Calculated properties

We ran HSE06 hybrid DFT on a vacancy of Ge in zinc-blende SiGe [F-43m] (an ordered alloy, net spin 1 μB at charge -1 and 2 μB at charge -2) (remark: the same atoms are lower as another defect; the spin is unsure) and found that its total mass-weighted distortion ΔQ (-1/-2) is 3.28 amu^½ Å and its largest shift in atomic position between the relaxed -1 and -2 charge states is 0.19 Å. When N on Si's site in β-Si3N4 [P63/m] (net spin 0 μB at charge -1 and 1 μB at charge -2) is calculated with r2SCAN meta-GGA, the total mass-weighted distortion ΔQ (-1/-2) is 1.14 amu^½ Å and the largest shift in atomic position between the relaxed -1 and -2 charge states is 0.23 Å. When magnesium replacing hafnium in monoclinic hafnia (spin state with total moment 0 μB for defect charge 0 and 1 μB for defect charge -1) is calculated with HISS (remark: one charge is never the lowest (negative U)), the total mass-weighted distortion ΔQ (0/-1) is 5.75 amu^½ Å and the largest shift in atomic position between the relaxed 0 and -1 charge states is 0.84 Å. When an oxygen vacancy close to the interface between amorphous Al<sub>2</sub>O<sub>3</sub> and (-201) β-Ga<sub>2</sub>O<sub>3</sub> (interface 2, depth 1.0 Å into a-Al<sub>2</sub>O<sub>3</sub>, 3 aluminum neighbors) is calculated with HSE06 hybrid DFT (remark: one site in one model; one charge is only metastable; a lower structure may be missing; this method missed its lab check; includes rebonding), the mass-weighted distortion ΔQ (+2/0) is 10.2 amu^½ Å. When germanium replacing nitrogen in wurtzite aluminum nitride (spin state with total moment 3 μB for defect charge +2 and 2 μB for defect charge +1) is calculated with HISS, the total mass-weighted distortion ΔQ (+2/+1) is 1.76 amu^½ Å and the largest shift in atomic position between the relaxed +2 and +1 charge states is 0.15 Å. When the tungsten interstitial in wurtzite gallium(III) nitride (net magnetization 0 μB (q = +6), 1 μB (q = +5), metastable geometry for q = +5) is calculated with HSE06 hybrid DFT (remark: the same atoms are lower as another defect; an unsure charge correction), the total mass-weighted distortion ΔQ (+6/+5) is 2.58 amu^½ Å and the largest shift in atomic position between the relaxed +6 and +5 charge states is 0.14 Å. We ran HSE06 hybrid DFT on a substitutional palladium impurity in diamond cubic silicon [Fd-3m] (spin state with total moment 1 μB for defect charge +1 and 0 μB for defect charge 0) (remark: the spin is unsure) and found that its total mass-weighted distortion ΔQ (+1/0) is 2.82 amu^½ Å and its largest shift in atomic position between the relaxed +1 and 0 charge states is 0.17 Å. When interstitial H near the interface of Si3N4 on the polar faces of Al0.25Ga0.75N (1.7 Å into the amorphous Si3N4 from interface 1, the metal face, (0001), of Al0.25Ga0.75N against Si3N4, bonded to 1 N at charge +1, bonded to 1 Ga at charge -1) is calculated with HSE06 hybrid DFT (remark: one site in one model; the defect moves or rebonds away from this site; this method missed its lab check; includes rebonding), the mass-weighted distortion ΔQ (+1/-1) is 6.7 amu^½ Å. When a vacant zirconium site in monoclinic zirconium dioxide (net magnetization 1 μB (q = -1), 0 μB (q = -2), metastable geometry for q = -1) is calculated with HISS (remark: one charge is never the lowest (negative U)), the total mass-weighted distortion ΔQ (-1/-2) is 3.68 amu^½ Å and the largest shift in atomic position between the relaxed -1 and -2 charge states is 0.42 Å. When a vacant oxygen site in beta-gallium(III) oxide [C2/m] (3-fold Ga-coordinated O site, mean distance 1.91 Å, total magnetic moment 0 μB for q = +2 and 1 μB for q = +1, metastable configuration for q = +2) is calculated with DD-r2SCAN (remark: one charge is never the lowest (negative U)), the total mass-weighted distortion ΔQ (+2/+1) is 8.62 amu^½ Å and the largest shift in atomic position between the relaxed +2 and +1 charge states is 0.97 Å. When O vacancy in the vicinity of the a-InGaZnO<sub>4</sub>/a-SiO<sub>2</sub> interface (interface 2, depth 5.6 Å into a-SiO<sub>2</sub>, 2 silicon neighbors) is calculated with HSE06 hybrid DFT (remark: one site in one model; one charge is only metastable; not converged with the cell's size; this method missed its lab check; includes rebonding), the mass-weighted distortion ΔQ (+2/+1) is 18.8 amu^½ Å. When rhodium replacing aluminum in alpha-aluminum oxide [R-3c] (spin state with total moment 1 μB for defect charge -1 and 2 μB for defect charge -2) is calculated with r2SCAN meta-GGA, the total mass-weighted distortion ΔQ (-1/-2) is 1.93 amu^½ Å and the largest shift in atomic position between the relaxed -1 and -2 charge states is 0.15 Å.